DFT results

compound	space group	system	method	remark	result
La-Mn-Al compound LaMn4Al8	C2/m	substitutional Ge impurity at the Al site (10-fold site), substitution level 1/16	BEEF-vdW	not the ground state; doubtful: it includes the strain energy of another functional's geometry	energy of substitution 0.14 eV
nickel gold sulfide Ni4AuS8	F-43m	neutral Au-on-Ni antisite defect, 26-atom simulation cell	PBEsol	-	electronic DOS in a window of about ±0.4 eV centered on the Fermi energy 0.560 states/eV per atom
nickel indium telluride NiIn2Te4	C2	-	rMS-RPBEl	-	electronic DOS in a window of about ±0.4 eV centered on the Fermi energy 0.678 states/eV per atom
MoRu3Al2	P4/mmm	-	PBEsol	-	electronic DOS in a window of about ±0.4 eV centered on the Fermi energy 0.633 states/eV per atom
GaAl6P2As5	R3m	neutral As vacancy (site 3 of 5), 42-atom simulation cell	LDA	doubtful	total spin magnetic moment of the cell 0.360 μ_B; maximum local spin moment 0.022 μ_B
Pd-In compound Pd2In	Pnma	(010) surface, slab thickness = 6.3 Å	HSE06	doubtful: it includes the strain energy of another functional's geometry	specific surface energy 1.26 J/m^2
Rh-Sn compound Rh3Sn	P6_3/mmc	neutral Sn-on-Rh antisite defect, 24-atom simulation cell	r2SCAN	-	electronic DOS in a window of about ±0.4 eV centered on the Fermi energy 0.748 states/eV per atom
Hf-Fe-Zn compound HfFeZn4	F-43m	substitutional Ta impurity at the Hf site, substitution level 1/4	PBEsol	doubtful	total spin magnetic moment of the cell 0.248 μ_B; maximum local spin moment 0.081 μ_B